crystal & symmetry & system & theory & remark & electron affinity [eV] & measured \\
\hline
Mg3S2Se & Immm & (100) surface, 3.7 Å film & MS-PBEl & - & 2.90 & - \\
SnZrHfS6 & - & ultrathin sheet & DFT-r2SCAN & - & 5.87 & - \\
CsAgS3 & C2/c & (100) surface, 11.2 Å film & DFT-r2SCAN & - & 4.91 & - \\
V2CuO6(110) surface & No. 2 & 12.8 Å slab & HISS & - & 5.79 & - \\
Bi4Ga4CdS(010) surface & No. 160 & 4.4 Å slab & r²SCAN+D4 & - & 3.60 & - \\
InBP2(11-20) surface & No. 156 & 5.4 Å slab & PBEsol+D3 & - & 4.58 & - \\
low cristobalite (SiO2) & - & (001) facet, 12.3 Å slab & DFT-HSE06 & - & 3.73 & SiO2 (phase not stated): electron affinity = 0.9 eV \\
KNaRu2O6 & C2/c & (001) surface, 13.7 Å film & BEEF-vdW & not the ground state & 4.58 & - \\
AgAsO3(10-11) surface & No. 148 & 12.4 Å slab & DFT-PBEsol & - & 5.53 & - \\
Be2BaN2(101) surface & No. 140 & 7.0 Å slab & DFT-r2SCAN & - & 1.51 & - \\
In2SeS & Pmn21 & (110) surface, 7.6 Å film & optB86b-vdW & - & 4.90 & - \\
orthorhombic InYO3(001) surface & - & 8.2 Å slab & SG4 & - & 3.74 & - \\